Simulation summary

pristine NiSi(010) in the Pnma setting with b as the smallest lattice parameter, O atom (bonded to C and Si, and to Si of the surface) of intact adsorbed Si(OEt)4, θ = 0.44 nm⁻² by r²SCAN ΔSCF on r²SCAN+rVV10 geometries (remark: not checked against measurements; the thin slab distorts; the surface is metastable, as it has a lower form) → core-level O 1s binding-energy shift (relative to O bonded to C and Si in gaseous Si(OEt)4, after adding the adsorbate-free surface's work function) 1.18 eV, initial-state part of the O 1s shift (relative to O bonded to C and Si in gaseous Si(OEt)4, after adding the adsorbate-free surface's work function) 3.65 eV, final-state (screening) part of the O 1s shift (relative to O bonded to C and Si in gaseous Si(OEt)4, after adding the adsorbate-free surface's work function) -2.47 eV
amorphous indium gallium zinc oxide with an atomic ratio of In:Ga:Zn = 1:2:1, O atom (of those within 4 Å) whose 1s level changes most at an O vacancy (charge +2) by HSE06 ΔSCF on r²SCAN geometries (remark: not checked against measurements; a learned potential made the glass; without the cell's charged background, about 0.2 eV higher per unit of positive charge; some sites aren't minima in HSE06; some sites include a lasting rearrangement of the glass) → O 1s core-level binding energy shift relative to the O average in the defect-free film, averaged over the 3 sites bonded to 2 In and 1 Ga -0.21 eV, O 1s core-level binding energy shift relative to the O average in the defect-free film, averaged over the 3 sites bonded to 1 In and 2 Ga 0.43 eV, O 1s XPS binding-energy shift from the element's average in the defect-free film (mean over the 4 sites with a bonding environment of 1 In, 2 Ga and 1 Zn) 0.92 eV
monoclinic hafnia in P2<sub>1</sub>/c, substitutional La on the Hf site paired with substitutional Ta on the Hf site, charge 0, atom: O with 1 Ta at 1.93 Å, 1 Hf at 2.11 Å and 1 La at 2.44 Å, 1.9 Å from the defect by r²SCAN ΔSCF (remark: such values missed their lab check) → ΔE<sub>B</sub>(O 1s) relative to the same site in the perfect lattice 0.08 eV, O 1s core-level shift with respect to the site-averaged pristine bulk value -0.17 eV, initial-state O 1s binding-energy shift with respect to the corresponding site in the pristine crystal 0.31 eV, core-hole screening component of the oxygen 1s XPS chemical shift vs. the same crystallographic site in the defect-free crystal -0.23 eV
hydroxyl-covered anatase TiO<sub>2</sub>(001) with a terminal OH density of 4.7 × 10¹⁴ cm⁻², O atom (bonded to C, and to Ti of the surface; accepting an H bond from O) of intact adsorbed acetylacetone (enol), θ = 0.78 nm⁻² by PBEsol ΔSCF on r²SCAN+rVV10 geometries (remark: not checked against measurements; the real surface's full reconstruction is left out) → O 1s binding energy shift relative to O bonded to C in gas-phase acetylacetone 0.28 eV
a-HfO<sub>2</sub>/a-SiO<sub>2</sub> stack, O atom (bonded to 3 Hf at 1.92 to 2.13 Å; 3.9 Å from the defect's centre; 3.2 Å into the amorphous HfO2 from the other interface) at an O vacancy (charge +2; 5.5 Å into the amorphous HfO2 from the interface) in a stack by PBEsol ΔSCF on HSE06 geometries (remark: atoms' shifts narrowly missed their lab check; one small model of the interface) → XPS binding-energy shift of O 1s from the same atom's defect-free value 0.63 eV, O 1s core-level shift in the initial-state approximation, with respect to the same atom in the absence of the defect 0.66 eV, final-state term of ΔE<sub>B</sub>(O 1s) relative to the same atom in the defect-free model -0.03 eV
amorphous ternary oxide containing gallium and zinc in a mole ratio of 1 to 1, O atom (of a hydroxyl; neighbours Zn at 1.96 Å (which has 5 O), Zn at 2.08 Å (4 O); H at 0.970 Å; 0.97 Å from the defect) at interstitial H (charge -1; as a hydroxyl; nearest metals Ga at 2.5 Å, Zn at 2.6 Å, Zn at 2.8 Å, Zn at 2.8 Å and Ga at 3.1 Å) by r²SCAN ΔSCF (remark: a learned potential made the glass; metals trap two of the electrons; includes a lasting rearrangement of the glass; without the cell's charged background, about 0.2 eV higher per unit of positive charge) → ΔE<sub>B</sub>(O 1s) with respect to the pristine-film O average 0.03 eV
glassy In<sub>2</sub>O<sub>3</sub>, O atom (neighbours In at 2.00 Å (which has 5 O), In at 2.08 Å (6 O), In at 2.11 Å (5 O)), defect-free, melt-quenched sample 7 by LAK ΔSCF on r²SCAN geometries (remark: not checked against measurements; a learned potential made the glass) → ΔE<sub>B</sub>(O 1s) with respect to the pristine-film O average -0.55 eV
a-InGaZnO<sub>4</sub> model prepared by cooling at 3 K/ps, O atom (neighbours Zn at 1.97 Å (which has 4 O), In at 2.15 Å (5 O), In at 2.18 Å (3 O), Zn at 2.27 Å (5 O); 3.51 Å from the defect) at an O vacancy holding one H (charge -1; as H on metal; the missing O was bonded to 1 In, 1 Ga and 1 Zn; nearest metals Ga at 1.6 Å, In at 1.9 Å, Zn at 1.9 Å, Ga at 3.2 Å and In at 3.5 Å) by r²SCAN ΔSCF (remark: not checked against measurements; a learned potential made the glass; metals trap two of the electrons, and in HSE06 such forms are almost never as stable as charge +1; includes a lasting rearrangement of the glass; without the cell's charged background, about 0.2 eV higher per unit of positive charge) → ΔE<sub>B</sub>(O 1s) with respect to the pristine-film O average -0.53 eV
hexagonal lanthana in P-3m1, substitutional Hf on the La site paired with substitutional Hf on the La site, charge 0, on the O site with 4 La at 2.37 to 2.45 Å, atom: O with 2 Hf at 2.10 to 2.13 Å and 2 La at 2.48 to 2.49 Å, 2.1 Å from the defect by PBEsol ΔSCF on r²SCAN geometries (remark: such values missed their lab check) → ΔE<sub>B</sub>(O 1s) relative to the same site in the perfect lattice 0.41 eV, O 1s core-level shift with respect to the site-averaged pristine bulk value 0.54 eV
Si<sub>4</sub>O<sub>5</sub>N<sub>2</sub> layer on the (001) surface of silicon, O atom (bonded to 2 Si at 1.64 to 1.65 Å with an angle of 153°; 2.5 Å from the defect's centre; 4.4 Å into the amorphous Si4O5N2 from the other interface) at a Si dangling bond (backed by two N and one O) with added OH (charge 0; 4.2 Å into the amorphous Si4O5N2 from the interface) in a stack by r²SCAN ΔSCF on HSE06 geometries (remark: atoms' shifts narrowly missed their lab check; one small model of the interface) → XPS binding-energy shift of O 1s from the same atom's defect-free value 0.21 eV
amorphous ternary oxide containing indium and zinc in a mole ratio of 5 to 1, O atom (of a hydroxyl; neighbours Zn at 2.01 Å (which has 4 O), In at 2.08 Å (5 O), Zn at 2.30 Å (5 O); H at 1.000 Å; 1.0 Å from the defect) at interstitial H (charge -1; as a hydroxyl; nearest metals Zn at 2.5 Å, Zn at 2.6 Å, In at 2.7 Å, In at 2.7 Å and In at 2.8 Å) by r²SCAN ΔSCF (remark: a learned potential made the glass; it may ionize in a larger cell; metals trap two of the electrons, and in HSE06 such forms are almost never as stable as charge +1; without the cell's charged background, about 0.2 eV higher per unit of positive charge) → ΔE<sub>B</sub>(O 1s) with respect to the pristine-film O average 0.43 eV
amorphous In-Ga oxide (In:Ga = 2:1), O atom (of a hydroxyl; neighbours In at 2.13 Å (which has 5 O), In at 2.14 Å (6 O); H at 0.977 Å; 0.98 Å from the defect) at interstitial H (charge +1; as a hydroxyl; nearest metals In at 2.6 Å, In at 2.8 Å, In at 2.8 Å, Ga at 3.3 Å and In at 3.6 Å) by LAK ΔSCF on r²SCAN geometries (remark: a learned potential made the glass; without the cell's charged background, about 0.2 eV higher per unit of positive charge) → ΔE<sub>B</sub>(O 1s) with respect to the pristine-film O average 1.28 eV
a-HfO<sub>2</sub>/a-InGaZnO<sub>4</sub> stack, O atom (bonded to 1 H at 1.00 Å and 2 Ga at 1.89 to 1.95 Å; bonded to the added H; 3.3 Å into the amorphous InGaZnO4 from the interface) at interstitial H (charge +1; 4.0 Å into the amorphous InGaZnO4 from the interface) in a stack by PBEsol ΔSCF on HSE06 geometries (remark: atoms' shifts narrowly missed their lab check; one small model of the interface) → O 1s BE shift (reference: mean peak position inside the amorphous InGaZnO<sub>4</sub>, defect absent) 1.32 eV, initial-state term of the O 1s XPS chemical shift, measured from the mean peak position within the amorphous InGaZnO<sub>4</sub> layer of the model without the defect 0.63 eV, final-state shift ΔE<sub>FS</sub>(O 1s) vs. the mean line inside a-InGaZnO<sub>4</sub> without the defect 0.69 eV
(001) silicon with HfO<sub>2</sub> over an interlayer of SiO<sub>2</sub>, O atom (bonded to 3 Hf at 2.01 to 2.21 Å; 0.3 Å from the defect's centre; 3.2 Å into the amorphous HfO2 from the SiO2/HfO2 interface nearest the channel's upper face) at an O vacancy (charge +2; 3.5 Å into the amorphous HfO2 from the SiO2/HfO2 interface nearest the channel's upper face) in a stack by r²SCAN ΔSCF on HSE06 geometries (remark: atoms' shifts narrowly missed their lab check; one small model of the interface; atoms move off their sites; the defect has rebonded away from its first site; a final state kept from drawing electrons into an empty level; includes this model's interface dipole) → O 1s core-level shift relative to the mean binding energy inside the defect-free amorphous SiO<sub>2</sub> on the channel's upper face -1.00 eV
bare a-Al<sub>2</sub>O<sub>3</sub> surface, O atom (bonded to H and C; donating an H bond to O) of intact adsorbed acetic acid, θ = 0.90 nm⁻² by PBEsol ΔSCF on r²SCAN+rVV10 geometries (remark: not checked against measurements; one small patch, and a learned potential made the glass; at best metastable, as a reacted form is lower) → XPS chemical shift of O 1s vs. O bonded to H and C in the free AcOH molecule -0.21 eV
bare W(110), O atom (bonded to C, and to 2 W of the surface) of intact adsorbed butanal, coverage 0.88 per nm² by r²SCAN ΔSCF on r²SCAN+rVV10 geometries (remark: not checked against measurements) → core-level O 1s binding-energy shift (relative to O bonded to C in gaseous butanal, after adding the adsorbate-free surface's work function) -1.84 eV, initial-state part of the O 1s shift (relative to O bonded to C in gaseous butanal, after adding the adsorbate-free surface's work function) 2.11 eV, final-state (screening) part of the O 1s shift (relative to O bonded to C in gaseous butanal, after adding the adsorbate-free surface's work function) -3.95 eV
amorphous indium gallium zinc oxide with an atomic ratio of In:Ga:Zn = 1:3:2, O atom (neighbours Ga at 1.87 Å (which has 4 O), Zn at 1.88 Å (3 O), In at 2.07 Å (5 O); 3.83 Å from the defect) at an O vacancy (charge 0; the missing O was bonded to 2 In, 1 Ga and 1 Zn; nearest metals In at 1.8 Å, Zn at 1.9 Å, In at 2.3 Å, Zn at 3.2 Å and Ga at 3.2 Å) by r²SCAN ΔSCF (remark: not checked against measurements; a learned potential made the glass; includes a lasting rearrangement of the glass) → ΔE<sub>B</sub>(O 1s) with respect to the pristine-film O average -0.36 eV
(001)Si/SiO<sub>2</sub> structure (model no. 2), O atom (bonded to 2 Si at 1.62 Å with an angle of 124°; 3.3 Å from the defect's centre; 5.0 Å into the amorphous SiO2 from the other interface) at an O vacancy (charge 0; 5.2 Å into the amorphous SiO2 from the interface) in a stack by PBEsol ΔSCF on HSE06 geometries (remark: atoms' shifts narrowly missed their lab check; one small model of the interface) → O 1s BE shift (reference: mean peak position inside the amorphous SiO<sub>2</sub>, defect absent) 0.00 eV, initial-state term of the O 1s XPS chemical shift, measured from the mean peak position within the amorphous SiO<sub>2</sub> layer of the model without the defect 0.02 eV, final-state shift ΔE<sub>FS</sub>(O 1s) vs. the mean line inside a-SiO<sub>2</sub> without the defect -0.02 eV
amorphous In-Ga-Zn oxide (In:Ga:Zn = 3:2:1), O atom (of a hydroxyl; neighbours Ga at 1.96 Å (which has 5 O), In at 2.21 Å (5 O), In at 2.46 Å (6 O); H at 0.974 Å; 0.97 Å from the defect) at an O vacancy holding two H (charge +2; as one H on metal and a hydroxyl; the missing O was bonded to 2 In and 2 Ga; nearest metals Ga at 1.7 Å, In at 2.3 Å, In at 2.4 Å, Ga at 2.6 Å and In at 3.5 Å) by r²SCAN ΔSCF (remark: a learned potential made the glass; without the cell's charged background, about 0.2 eV higher per unit of positive charge) → ΔE<sub>B</sub>(O 1s) with respect to the pristine-film O average 1.52 eV
amorphous ternary oxide containing indium and zinc in a mole ratio of 2 to 1, O atom (of a hydroxyl; neighbours In at 2.23 Å (which has 5 O), In at 2.25 Å (5 O), In at 2.29 Å (6 O); H at 0.993 Å; 0.99 Å from the defect) at interstitial H (charge +1; as a hydroxyl; nearest metals Zn at 2.3 Å, In at 2.6 Å, In at 2.7 Å, In at 2.8 Å and In at 3.0 Å) by HSE06 ΔSCF on r²SCAN geometries (remark: a learned potential made the glass; without the cell's charged background, about 0.2 eV higher per unit of positive charge) → ΔE<sub>B</sub>(O 1s) with respect to the pristine-film O average 1.35 eV
amorphous indium gallium zinc oxide with an atomic ratio of In:Ga:Zn = 5:1:6, O atom (neighbours In at 2.16 Å (which has 5 O), In at 2.16 Å (5 O), In at 2.26 Å (5 O), In at 2.27 Å (6 O); 2.71 Å from the defect) at an O vacancy (charge +2; the missing O was bonded to 3 In; nearest metals In at 2.1 Å, In at 2.3 Å, In at 2.4 Å, In at 3.0 Å and In at 3.2 Å) by LAK ΔSCF on r²SCAN geometries (remark: not checked against measurements; a learned potential made the glass; without the cell's charged background, about 0.2 eV higher per unit of positive charge) → ΔE<sub>B</sub>(O 1s) with respect to the pristine-film O average 0.31 eV
amorphous Al2O3 on amorphous SiO2, O atom (bonded to 2 Si at 1.61 to 1.62 Å with an angle of 150°; 2.3 Å from the defect's centre; 6.5 Å into the amorphous SiO2 from the other interface) at an O vacancy (charge +1; spin moment 1 μB; 5.9 Å into the amorphous SiO2 from the interface) in a stack by PBEsol ΔSCF on HSE06 geometries (remark: atoms' shifts narrowly missed their lab check; one small model of the interface; the mean of any spin-split line) → XPS binding-energy shift of O 1s from the same atom's defect-free value 0.70 eV
(2×2)-O/Ru(0001) (0.25 ML, hcp hollow), O atom (bonded to C and Si) of intact adsorbed Si(nPr)(OMe)3, θ = 0.57 nm⁻² by r²SCAN ΔSCF on r²SCAN+rVV10 geometries (remark: not checked against measurements) → core-level O 1s binding-energy shift (relative to O bonded to C and Si in gaseous Si(nPr)(OMe)3, after adding the adsorbate-free surface's work function) 0.14 eV, initial-state part of the O 1s shift (relative to O bonded to C and Si in gaseous Si(nPr)(OMe)3, after adding the adsorbate-free surface's work function) 1.63 eV, final-state (screening) part of the O 1s shift (relative to O bonded to C and Si in gaseous Si(nPr)(OMe)3, after adding the adsorbate-free surface's work function) -1.49 eV
a-HfO<sub>2</sub>/a-Al<sub>2</sub>O<sub>3</sub> stack, O atom (bonded to 4 Hf at 2.05 to 2.37 Å; 2.3 Å from the defect's centre; 2.4 Å into the amorphous HfO2 from the interface) at interstitial H (charge -1; 3.5 Å into the amorphous HfO2 from the interface) in a stack by PBEsol ΔSCF on HSE06 geometries (remark: atoms' shifts narrowly missed their lab check; one small model of the interface; includes a wider rearrangement of the stack) → XPS binding-energy shift of O 1s from the same atom's defect-free value 0.14 eV, O 1s core-level shift in the initial-state approximation, with respect to the same atom in the absence of the defect 0.07 eV, final-state term of ΔE<sub>B</sub>(O 1s) relative to the same atom in the defect-free model 0.07 eV